Simulation summary

* amorphous In-Zn oxide (In:Zn = 1:3): r2SCAN (remark: a learned potential made the glass) percentage of In atoms with coordination number 4 4 %, percentage of In atoms with coordination number 5 50 %, percentage of In atoms with coordination number 6 46 %
* antipolar Pbca phase of HfO2 with 6.25% of the cations replaced by Ce, layer by layer, in adjacent cation planes normal to the b axis of the ferroelectric phase, σ = 0, Hf30Ce2O64 supercell: HSE06 on r2SCAN+rVV10 geometries (remark: not checked against measurements) energy of the highest filled state with respect to the polar Pca2_1 phase's, with the anions as the alignment reference -0.12 eV, conduction band minimum relative to that of the polar Pca21 phase (aligned at the anions) -0.02 eV
* Al(CH3)I2/Cu(111): RPBE//rev-vdW-DF2 (remark: the same calculation in rev-vdW-DF2 missed its lab check) E_ad (negative = bound) -0.86 eV, formation energy relative to Al(s), CH4(g), HI(g) and H2(g) -2.10 eV
* low-density amorphous structure of InGaZnO4 at 4.75 grams per cubic centimetre, In atom (bonded to 4 O at 2.03 to 2.16 Å), defect-free, melt-quenched sample 1: LAK on r2SCAN geometries (remark: such values missed their lab check, which had only other elements; a learned potential made the glass) indium-115 quadrupolar coupling C_Q -357 MHz
* N2O on clean monoclinic ZrO2(-111), non-dissociative adsorption, θ = 0.75 nm⁻²: rev-vdW-DF2//r2SCAN+rVV10 energy of adsorption, negative when adsorption is favorable -0.41 eV
* single Fe atom on unsupported 1H-phase WS2 monolayer with one substitutional O at an upper-face S site: r2SCAN+rVV10 (remark: not checked against measurements; assumes that the spin changes freely) E_a for penetration of the sheet from above, from the landing site 3.21 eV, activation energy for passing through the sheet from below, starting from the landing site 3.30 eV
* bixbyite In2O3 in Ia-3, Na on In's site, on the 24d site with 6 O neighbours at a mean 2.19 Å: r2SCAN unpaired-spin count for q = 0 0.0, unpaired-spin count for q = -1 1, unpaired-spin count for q = -2 0.0
* cobalt (Co) in P6_3/mmc, (0001) cleavage with H occupying interstitial sites on the fracture plane, 4.78 H atoms/nm² (1 per 4 primitive surface cells), charge-neutral supercell, cleaved between atomic layers 1.98 Å apart: r2SCAN on rescaled PBEsol geometries (remark: not checked against measurements) relaxed cleavage energy (sum over both faces) 3.87 J/m²
* the aqueous cleavage of the Si-C bond of Si(OH)3-CH2Cl (a cluster model of a low-k film, as made or after a plasma) by OH⁻, 3 further explicit waters, etchant at 1 mol/L, associative path: B3LYP-D4/C-PCM (remark: this method missed its lab check) Gibbs free energy increase at 25 °C between the two points that define the ωB97M-V barrier 118.4 kJ mol⁻¹
* wurtzite AlN with 8.33% Zn and 8.33% Zr on the cation sublattice, (0001) thin film under -1% biaxial strain, one quasirandom Al40Zn4Zr4N48 supercell, monodomain state: PBEsol (remark: not checked against measurements) C11 348 GPa, C12 151 GPa, C13 118 GPa, C33 322 GPa, C44 90 GPa
* 180° (11-20) wall in R3c-structured LiTaO3, Y-wall, c-plane biaxial strain -2%: r2SCAN wall thickness 2ξ for a tanh profile 2.8 Å
* bare (0001) face of ruthenium, MoCl5 adsorbed on a full inhibitor layer of pyridine (bound by pyridine → pyridine*; 2.5 per nm²), less one molecule per cell,, 1.57 nm² slab cell, gas phase at 10 Pa: transition-state theory on optB88-vdW//r2SCAN+rVV10 (remark: not checked against measurements; with estimated vibrations) log10 of the equilibrium site occupancy (fraction of sites) by the intact molecule at 400 °C, neglecting reactions 0.0
* hydroxylated monoclinic HfO2(-111) surface (2.3 terminal OH/nm², 2.3 bridging OH/nm²), Hf atom (in C9H21HfO3; bonded to 3 O, and to 2 O of the surface) of the adsorbed product of the step O-H* + Hf(OiPr)4 → O-Hf(OiPr)3* + iPrOH, adsorbate coverage of 0.76 per nm²: r2SCAN ΔSCF on r2SCAN+rVV10 geometries (remark: its lab check passed, but had no case like this; its calibration, in a metal, may not carry over; the product may have lower forms; less sure for a transition metal in a compound) binding energy E_b of the hafnium 4f7/2 level with respect to the vacuum level of the surface without adsorbates (calibrated to one measured line) 21.25 eV
* zirconium trialuminide (Al3Zr) in I4/mmm, Cl interstitial defect, Al3Zr-type structure: LAK + defect scattering theory (remark: not checked against measurements; a host atom left its site as it relaxed) direction-averaged residual resistivity per atomic percent in the dilute limit 44.9 μΩ cm per at.%
* Er-doped polar orthorhombic HfO2 (Pca2₁) with Er on 6.25% of cation sites and charge-compensating vacancies on 1.56% of O sites, (001) thin film under 0% biaxial strain, one quasirandom Hf30Er2O63 supercell: r2SCAN+rVV10 mass density ρ 10.389 g/cm3, ω_eff of the polar phonons 306 cm^-1
* elementary step H2O* + * → OH* + H* on Mo(111): harmonic transition-state theory on rev-vdW-DF2 (remark: this method missed its lab check on barriers) log₁₀ of the forward rate constant k_f (s⁻¹) at 200 °C 9.2, log₁₀ of the forward rate constant k_f (s⁻¹) at 300 °C 9.8, log₁₀ of the forward rate constant k_f (s⁻¹) at 400 °C 10.2, log₁₀(k_−1/s⁻¹), reverse step, per site with θ = 1 for each reacting adsorbate, T = 300 °C 0.3, log10 of the reaction probability per gas-surface collision at 300 °C 0.0
* clean Si0.5Ge0.5(001)-2×1, strained to the lattice of Si (−2.0%), reaction AsH3(g) → AsH2* + H* (dissociative adsorption) at the two atoms of one dimer (bare Ge and bare Ge), 2.36 nm² cell: transition-state theory on r2SCAN+rVV10 (remark: this method missed its lab check on barriers; one random arrangement of the alloy) log10 of the surface reaction rate constant in s⁻¹, starting from the adsorbed state, at 800 °C 9.1, log10 of the surface reaction rate constant in s⁻¹, starting from the adsorbed state, at 1000 °C 9.7
* SiGe (F-43m) with Ga replacing 1.56% of the Si atoms (3.7×10²⁰ cm⁻³), ordered alloy, periodic dopants in charge state q = 0, undoped lattice parameters from r2SCAN, w/o SOC: TASK on r2SCAN geometries (remark: the same calculation in HSE06 missed its lab check) theoretical energy gap change due to doping, between the band edges of host character -0.044 eV
* non-crystalline In–Ga–Zn oxide with [In]:[Ga]:[Zn] = 2:1:1, Ga atom (bonded to 4 O; 2.78 Å from the defect) at an O vacancy holding two H (charge 0; as two H on metals; the missing O was bonded to 1 In, 1 Ga and 1 Zn; nearest metals Zn at 1.5 Å, Ga at 2.0 Å, In at 2.2 Å, Ga at 2.8 Å and Zn at 3.7 Å): r2SCAN (remark: not checked against measurements; a learned potential made the glass; with the core hole its sign may differ) Ga 1s binding energy shift without final-state effects, relative to the Ga average in the defect-free film 0.19 eV, defect-induced initial-state shift in the Ga 1s binding energy of the same atom -0.02 eV
* one carbon atom incorporated on the silicon sublattice of TiSi at 3.4 Å below the Si/Ti-terminated (210) face, axes b < c < a: r2SCAN+rVV10 on rescaled rev-vdW-DF2 geometries (remark: the same calculation in rev-vdW-DF2 missed its lab check on pure metals) ΔE for host + CH4(g) → host with C in place of one Si + 2 H2(g) + Si(s) 2.95 eV, impurity segregation energy, E(this site) − E(same site type 5.0 Å deep) -0.20 eV
* β-gallium oxide, Te at the O position, energetically preferred configuration in each charge state: r2SCAN (remark: not checked against measurements) (0/2+) thermodynamic transition level above the valence band edge 1.35 eV, pressure coefficient of the (+2/0) transition level relative to the valence band maximum 17 meV/GPa, pressure dependence of the (+2/0) level depth below E_C, d(E_C − E_T)/dP 28 meV/GPa
* reaction NbH3Cp2(g) + 4 SiH4(g) → NbSi2(s) + 2 cyclo[CH(SiH3)CHCHCHCH](g) + 13/2 H2(g): rev-vdW-DF2 (remark: this method missed its lab check, putting depositions too far uphill) electronic contribution to the reaction energy -0.85 eV, Gibbs free energy of reaction at 200 °C and 1 bar partial pressure of each gas -3.00 eV, Gibbs free energy of reaction at 300 °C and 1 bar partial pressure of each gas -3.42 eV, Gibbs free energy of reaction at 400 °C and 1 bar partial pressure of each gas -3.84 eV
* cubic diamond (carbon), complex of a substitutional N impurity and a H interstitial defect, energetically preferred configuration in each charge state: r2SCAN lowest diagonal component of the elastic dipole tensor in its principal axes, for charge state +1 and a Fermi level at the valence band edge (positive if it swells the crystal) 2.2 eV, elastic dipole tensor, middle principal component, q = +1, E_F at VBM, positive if the defect expands the lattice 2.2 eV, most positive principal value of the elastic dipole tensor for charge state +1, Fermi level pinned at the VBM (positive for an expansive defect) 34.9 eV
* P63mc ZnO containing 2.6×10²¹ cm⁻³ of Hf_Zn substitutional defects (6.25% of Zn sites), regularly spaced neutral dopants, constrained to the pristine r2SCAN cell, no SO coupling: TASK on r2SCAN geometries (remark: not checked against measurements) E_V(doped) − E_V(undoped) with the host cores aligned 0.059 eV, retained spectral weight at the valence band maximum (VBM) 67 %, Hf-projected weight of the valence-band edge 0.1 %, conduction-band shift ΔE_c relative to the undoped crystal, aligned at the host cores -0.313 eV, spectral weight P_Km(k) of the conduction band edge state 97 %, Hf character of the CBM 3.1 %
* SiHOC(CF3)(CHC(CF3)(O)) on Rh(111): rev-vdW-DF2 d(Si–H) in the adsorbate 1.50 Å, longest C–F bond in the adsorbed species 1.36 Å
* gaseous Rh(hfac)(CO), name: carbonyl(hexafluoroacetylacetonato)rhodium: ωB97M-V without VV10//ωB97X-D3(BJ) electric dipole moment 1.45 D
* SiO2(101) (α-cristobalite, single SiOH: 4.9 nm⁻²), N atom (in C6H15HfN2; bonded to 2 C and Hf) of the adsorbed product of the step O-Hf(NEtMe)3* → O-Hf(NEtMe)(NMeCHMe)* + HNEtMe (earlier: Hf(NEtMe)4 binds at O-H and loses NEtMe as HNEtMe), adsorbate coverage of 0.61 per nm²: PBEsol ΔSCF on r2SCAN+rVV10 geometries (remark: not checked against measurements; the product may have lower forms) N 1s CLS (reference: N bound to 2 C and 1 Hf in gas-phase TEMAHf) -0.20 eV
* the aqueous cleavage of the Si-O bond of SiF2-O in the ring SiF2O(SiH2O)4 (a cluster model of SiO2) by H3PO4, 3 further explicit waters, etchant at 1 mol/L, associative path: ωB97M-V/SMD//B3LYP-D4 (remark: this method missed its lab check; the change with temperature is unreliable) Gibbs free energy of activation ΔG‡ at 80 °C for the greatest climb from the reactants or any previously reached minimum 61.8 kJ mol⁻¹, per-bond log10 TST rate (rate in s⁻¹) for 1 M etchant at T = 80 °C 3.7, Gibbs free energy of activation ΔG‡ at 160 °C for the greatest climb from the reactants or any previously reached minimum 79.5 kJ mol⁻¹, per-bond log10 TST rate (rate in s⁻¹) for 1 M etchant at T = 160 °C 3.4
* Al vacancy on Al/Au-terminated fluorite AuAl2(110), unreconstructed surface: r2SCAN + transition-state theory with r2SCAN vibrations (remark: this method missed its lab check on pure metals' adatoms; this ideal face wouldn't be stable in equilibrium) log10 of the surface-defect hopping diffusivity in cm²/s at 300 °C, transverse to [-110] -6.0, log10 of the surface diffusion coefficient for mass transport times layer thickness, δD_s in cm³/s, at 100 °C across [-110] for the stoichiometric crystal -25.3, log10 of the surface diffusion coefficient for mass transport times layer thickness, δD_s in cm³/s, at 300 °C across [-110] for the stoichiometric crystal -20.1, log10 of the surface diffusion coefficient for mass transport times layer thickness, δD_s in cm³/s, at 400 °C across [-110] for the stoichiometric crystal -18.7
* MoOCl4 on Si-terminated Mo3Si(110): detailed balance with unit sticking on RPBE//rev-vdW-DF2 (remark: the same calculation in rev-vdW-DF2 missed its lab check on binding energies) log10 of the desorption rate constant in s⁻¹ at 200 °C 1.5, log10 of the desorption rate constant in s⁻¹ at 300 °C 4.4, log10 of the desorption rate constant in s⁻¹ at 400 °C 6.4
* non-crystalline In–Ga–Zn oxide with [In]:[Ga]:[Zn] = 2:2:1, O atom (bonded to 2 In, 1 Ga and 1 Zn; to 1 In, 1 Ga and 1 Zn without the defect; 3.71 Å from the defect) at interstitial H (charge +1; as a hydroxyl; nearest metals Ga at 2.2 Å, Ga at 2.5 Å, Ga at 2.7 Å, In at 2.8 Å and Ga at 3.3 Å): LAK on r2SCAN geometries (remark: such values missed their lab check; a learned potential made the glass) nuclear quadrupole coupling constant C_Q of ¹⁷O -2.76 MHz
* wurtzite AlN with 16.7% Ca and 16.7% Hf on the cation sublattice, (0001) thin film under -3% biaxial strain, one quasirandom Al32Ca8Hf8N48 supercell: LDA (remark: the same calculation in r2SCAN+rVV10 missed its lab check) ordinary component of the high-frequency dielectric tensor, E ⊥ c 5.41, extraordinary component of the high-frequency dielectric tensor, E ∥ c 5.58